DFT results

- orthorhombic SiTe (Cmc21, #36): rev-vdW-DF2 V/N 28.2 Å³/atom
- Al2SnTe (I-42d): r2SCAN+rVV10 density 4.15 g/cm3, formation energy ΔE_cp relative to the most competing phases 82 meV atom⁻¹, cohesive energy 3.50 eV per atom
- BaCdO2 (Pnma), element: O, hole: whole: r2SCAN, with a whole hole first inflection point of the O K-edge with a full core hole 530.1 eV, O K-edge first-peak energy with a full core hole 535.4 eV, O K-edge XANES first-peak cross section (full core hole) 0.811 Mb, position of the most intense feature in the oxygen K-edge spectrum calculated with a full 1s hole 535.4 eV
- tetragonal Nd6Zn5 (I4/mmm, #139): DFT (PBEsol) ΔH_f -0.26 eV per atom
- orthorhombic Na2VO3 (Pnma, #62): r2SCAN meta-GGA ΔH_f -2.33 eV per atom
- monoclinic VCu (P21/m, #11): r2SCAN meta-GGA ⟨ε_2^inter⟩ (λ = 800–2500 nm) 39.4, spectrally averaged (700–1350 nm) volume-normalised absorption of a small nanosphere in water 4.03 μm² per μm³, spectrally averaged (400–700 nm) volume-normalised absorption of a small nanosphere in water 12.5 μm² per μm³
- tetragonal AgGaSnS4 (I-4, #82): r2SCANh ε_∞ 5.57, lowest optical phonon frequency ω_opt(Γ) 56 cm⁻¹, highest Γ-point phonon frequency including LO–TO splitting 386 cm⁻¹
- orthorhombic Hf2ZrN4 (Cmcm, #63): a fit to the RPA's screening (on r2SCAN's bands) screening wavenumber 1.47 Å⁻¹
- orthorhombic MgGeN2: r2SCAN with independent particles and HSE06's gap, at 589 nm optical birefringence at λ = 589 nm (provided ħω is below the direct bandgap) 0.026, refractive index at 589 nm (for photon energies below the direct gap) 2.14
- cubic PdAg7 (Fm-3m, #225), (211) face: r2SCAN meta-GGA γ_surf 1.13 J m-2
- orthorhombic LiPrIn2 (Cmcm, #63): r2SCAN+rVV10 (remark: 4f levels left out) calculated energy band gap 0.00 eV
- monoclinic PbTaF7 (P21/m, #11): PBE0 total magnetic moment per atom 0.00 μB per atom